First-principles data

orthorhombic Ge3La3Pd (No. 44), neutral point defect V_{Ge} (next to 2 Ge), periodic cell with 35 atoms
functional: HSE06
electronic density of states near the Fermi level (within about 0.4 eV): 0.584 states/eV per atom

Pd3Ni3Ag2Sn4 (P2/m), neutral Sn vacancy (site 2 of 2), 24-atom cell
functional: r2SCAN
electronic density of states near the Fermi level (within about 0.4 eV): 0.484 states/eV per atom

tetragonal Al8Cu2IrRu (No. 89), point defect Ag_{Cu} (next to 8 Al and 2 Ru), site fraction 1/8
functional: HSE06
electronic density of states near the Fermi level (within about 0.4 eV): 0.365 states/eV per atom

cubic AgIn3 (No. 221)
functional: LDA
remark: doubtful
electronic density of states near the Fermi level (within about 0.4 eV): 0.411 states/eV per atom

orthorhombic CoCu2Zr (No. 69)
functional: BEEF-vdW
electronic density of states near the Fermi level (within about 0.4 eV): 0.391 states/eV per atom

T′-CuLa2O4 (No. 139)
functional: r2SCAN+D3(BJ)-ATM+SOC
electronic density of states near the Fermi level (within about 0.4 eV): 0.145 states/eV per atom

monoclinic HfS2SeSnTe3Zr (No. 8)
functional: LDA
electronic density of states near the Fermi level (within about 0.4 eV): 0.380 states/eV per atom

Ca4Ag3Bi (R-3m)
functional: vdW-DF-cx
electronic density of states near the Fermi level (within about 0.4 eV): 0.528 states/eV per atom

tetragonal AgRh3Sb4Sr2 (No. 115), point defect Ru_{Rh} (4-fold site), 16.7% Ru-doped
functional: HSE06
electronic density of states near the Fermi level (within about 0.4 eV): 0.396 states/eV per atom
spin polarisation near the Fermi level: -1.39 %
maximum local spin moment: 1.321 μB

orthorhombic Al2GaNiRh2Ti3 (No. 38), neutral point defect Ni_{Ti} (site 2 of 2), periodic cell with 27 atoms
functional: r2SCAN
electronic density of states near the Fermi level (within about 0.4 eV): 0.586 states/eV per atom

TiAl3-type InPd3 (No. 139), point defect Cd_{In}, site fraction 1/8
functional: PBEsol
electronic density of states near the Fermi level (within about 0.4 eV): 0.629 states/eV per atom

CaPtSiGe2 (I4mm), Sc substituting for Ca, 1 in 5
functional: LDA
electronic density of states near the Fermi level (within about 0.4 eV): 0.322 states/eV per atom

Ni2Si (Pnma)
functional: SCAN
electronic density of states near the Fermi level (within about 0.4 eV): 0.396 states/eV per atom

Pt3Al (Pm-3m), Bi substituting for Al, 1 in 8
functional: vdW-DF3-opt2
electronic density of states near the Fermi level (within about 0.4 eV): 0.558 states/eV per atom

tetragonal Mo2N4Ta3W (No. 99), neutral point defect V_{Mo} (5-fold site), periodic cell with 40 atoms
functional: WC
electronic density of states near the Fermi level (within about 0.4 eV): 0.384 states/eV per atom

tetragonal Cu3O4Sr (No. 123), neutral point defect V_{O}, periodic cell with 32 atoms
functional: HSE06
remark: doubtful: the run may have ended in a false, metastable or unconverged electronic or spin state
electronic density of states near the Fermi level (within about 0.4 eV): 0.102 states/eV per atom
spin polarisation near the Fermi level: -24.20 %
net spin magnetisation per cell: 4.4 μB
maximum local spin moment: 0.729 μB

Mn3Te8V, point defect Cr_{Mn} in a sheet, site fraction 1/9
functional: r2SCAN
electronic density of states near the Fermi level (within about 0.4 eV): 0.386 states/eV per atom
spin polarisation near the Fermi level: 64.71 %
maximum local spin moment: 3.616 μB

monoclinic CaGa8Ni4 (No. 12), point defect Ge_{Ga} (site 3 of 4), site fraction 1/16
functional: r2SCAN+rVV10
electronic density of states near the Fermi level (within about 0.4 eV): 0.334 states/eV per atom

ZrCu2Zn (Fm-3m), neutral Zr vacancy, 32-atom cell
functional: LDA
electronic density of states near the Fermi level (within about 0.4 eV): 0.524 states/eV per atom

Sc2Pd2Sn (P4/mbm), Pb substituting for Sn, 1 in 6
functional: PBEsol
electronic density of states near the Fermi level (within about 0.4 eV): 0.564 states/eV per atom

tetragonal Al5HfRh2 (No. 139)
functional: LAK
electronic density of states near the Fermi level (within about 0.4 eV): 0.354 states/eV per atom

tetragonal Sb4Ta5 (No. 87)
functional: r2SCAN
electronic density of states near the Fermi level (within about 0.4 eV): 0.374 states/eV per atom

hexagonal SSn3Zr5 (No. 193), neutral point defect V_{Sn}, periodic cell with 36 atoms
functional: HISS
electronic density of states near the Fermi level (within about 0.4 eV): 0.416 states/eV per atom

rhombohedral GaNY3 (No. 166), point defect Al_{Ga}, site fraction 1/7
functional: LDA
electronic density of states near the Fermi level (within about 0.4 eV): 0.370 states/eV per atom

monoclinic Rh7Ru5 (No. 10), neutral point defect V_{Ru} (next to 6 Rh and 6 Ru), periodic cell with 24 atoms
functional: HSE06
electronic density of states near the Fermi level (within about 0.4 eV): 0.860 states/eV per atom

tetragonal CN4Nb2Ti3 (No. 107), neutral point defect V_{Nb} (next to 4 C and 2 N), periodic cell with 50 atoms
functional: HISS
electronic density of states near the Fermi level (within about 0.4 eV): 0.206 states/eV per atom

MgLa2Zn3In4 (P-4m2), neutral In vacancy (site 1 of 3), 30-atom cell
functional: r2SCAN+D3(BJ)-ATM
electronic density of states near the Fermi level (within about 0.4 eV): 0.365 states/eV per atom

TaMnGa2 (P4/mmm)
functional: r2SCAN
electronic density of states near the Fermi level (within about 0.4 eV): 0.438 states/eV per atom
spin polarisation near the Fermi level: -15.60 %
maximum local spin moment: 3.614 μB

RuB2 (Pmmn), Ge substituting for Ru, 1 in 8
functional: HSE06
electronic density of states near the Fermi level (within about 0.4 eV): 0.189 states/eV per atom

orthorhombic CuO3Sr2 (No. 71), point defect Ag_{Sr}, site fraction 1/10
functional: r2SCAN+SOC
electronic density of states near the Fermi level (within about 0.4 eV): 0.100 states/eV per atom

Ta4NbMo2 (Cmmm)
functional: PBEsol
electronic density of states near the Fermi level (within about 0.4 eV): 0.898 states/eV per atom
Hill shear modulus: 51.35 GPa
Hill Young's modulus E_H: 142.8 GPa
highest Gamma-point phonon wavenumber of the calculated cell: 322.4 1/cm
mixing enthalpy with respect to P6/mmm Ta4Nb3 and P6/mmm Ta4Mo3: -4.715 meV atom⁻¹
ν_VRH: 0.390

rhombohedral Fe3Ir (No. 166)
functional: r2SCAN
electronic density of states near the Fermi level (within about 0.4 eV): 0.473 states/eV per atom
spin polarisation near the Fermi level: -24.38 %
maximum local spin moment: 3.004 μB